We ran Boltzmann equation in r²SCAN on F3Mg2NbO2 (P2/m) (temperature: 300) and found that its κ_l,avg (300 K, phonon BTE, r2SCAN) is 13.73 W m⁻¹ K⁻¹, its smallest principal value of the lattice thermal conductivity tensor at 300 K calculated with the r²SCAN functional is 4.30 W m⁻¹ K⁻¹, its lattice thermal conductivity anisotropy κ_max/κ_min at 300 K (r2SCAN) is 5.4, its average frequency-normalised phonon broadening at 300 K at the r2SCAN level is 1.0 % and its relative coherence contribution to the lattice thermal conductivity at 300 K (BTE, r2SCAN) is 5.69 %.